| formula | space group | method | result |
|---|---|---|---|
| Hf4BSe5 | C2/m | DFT-r2SCAN | unscreened Drude plasma energy 2.70 eV; lowest of the three principal unscreened plasma energies 1.94 eV; lowest plasmon excitation energy 0.90 eV; optical transparency window width ΔE above the plasmon 0.00 eV; opaque-surface solar absorptance α_sol 63 %; light transmittance τv of a 10 nm layer 39 % |
| Ru3CrV4 | Pmmm | DFT-r2SCAN | unscreened Drude plasma energy 4.95 eV; lowest of the three principal unscreened plasma energies 4.38 eV; lowest plasmon excitation energy 10.72 eV; opaque-surface solar absorptance α_sol 38 %; light transmittance τv of a 10 nm layer 9 %; width of the energy range where the principal components of Re ε differ in sign 0.00 eV |
| La2MgZn4Ga3 | P-4m2 | DFT-r2SCAN | unscreened Drude plasma energy 4.52 eV; lowest of the three principal unscreened plasma energies 3.62 eV; lowest plasmon excitation energy 13.11 eV; opaque-surface solar absorptance α_sol 41 %; light transmittance τv of a 10 nm layer 21 %; width of the energy range where the principal components of Re ε differ in sign 0.00 eV |
| Sn2ZnSc | P4/mmm | DFT-r2SCAN | unscreened Drude plasma energy 6.81 eV; lowest of the three principal unscreened plasma energies 6.10 eV; lowest plasmon excitation energy 13.96 eV; plasmonic quality factor −ε1/ε2 at 633 nm 0.57; opaque-surface solar absorptance α_sol 28 %; light transmittance τv of a 10 nm layer 20 % |
| copper germanide | Pm-3m | DFT-r2SCAN | unscreened Drude plasma energy 8.47 eV; lowest plasmon excitation energy 17.01 eV; plasmonic quality factor −ε1/ε2 at 633 nm 3.5; opaque-surface solar absorptance α_sol 22 %; light transmittance τv of a 10 nm layer 50 %; interband ε2 averaged over 800–2500 nm 25 |
| RhNiO2 | R-3m | r²SCAN+U | unscreened Drude plasma energy 5.42 eV; lowest of the three principal unscreened plasma energies 2.83 eV; lowest plasmon excitation energy 22.13 eV; plasmonic quality factor −ε1/ε2 at 633 nm 1.0; opaque-surface solar absorptance α_sol 34 %; light transmittance τv of a 10 nm layer 54 % |
| Ca2Ni3Ga | P63/mmc | DFT-r2SCAN | unscreened Drude plasma energy 3.62 eV; lowest of the three principal unscreened plasma energies 2.64 eV; lowest plasmon excitation energy 11.53 eV; plasmonic quality factor −ε1/ε2 at 633 nm 0.55; opaque-surface solar absorptance α_sol 38 %; light transmittance τv of a 10 nm layer 33 % |
| CaYAuSn | F-43m | DFT-r2SCAN | unscreened Drude plasma energy 3.35 eV; lowest plasmon excitation energy 11.72 eV; opaque-surface solar absorptance α_sol 43 %; light transmittance τv of a 10 nm layer 26 %; interband ε2 averaged over 800–2500 nm 29 |